Calculated properties

## CaSc7In8Te16 [C2/m]
r2SCAN+rVV10 results
compression modulus: 39 GPa

## Li3Ti7Ir7Cu3Ga3Sb4 [R3]
HSE06 results
calculated smallest valence-to-conduction band separation at the same k-point: 1.37 eV

## hafnium zirconium nitride (Hf2ZrN4) [I-42d], (312) facet
r2SCAN results
surface energy γ: 2.07 J/m2

## yttrium platinum silicide (Y2PtSi6) [Cmce]
r2SCAN results
elastic shear modulus: 83 GPa
elastic modulus (E): 202 GPa

## niobium nickel germanide (Nb5NiGe3) [P6_3/mcm]
r2SCAN results
remark: the magnetic order is undecided
magnetization M: 0.06 μB/atom

## Mg10GeTe12 [P3]
r2SCAN+rVV10 results
average volume per atom: 33.7 Å³ per atom

## PbMn4O7(SeO3) [P1]
r2SCAN+U+rVV10 results
compression modulus: 63 GPa

## Rb2HgI2Cl2 [P21/m]
r2SCAN+rVV10 results
magnetization M: 0.00 μB/atom

## lutetium platinum germanide (Lu2PtGe6) [C2/m]
r2SCAN results
formation energy per atom: -0.58 eV per atom

## CaTa2O6 (calcium metatantalate) [P4_2/mnm]
HSE06 results
calculated energy gap: 4.16 eV
experiment: CaTa2O6 (phase not stated): band gap = 4.0 eV

## barium bismuth tantalum oxide (Ba2BiTaO6) [C2/m], (11-2) facet
r2SCAN results
surface energy γ: 0.56 J/m2

## Sr5V3O13 [P-6]
r2SCAN results
average volume per atom: 15.6 Å³ per atom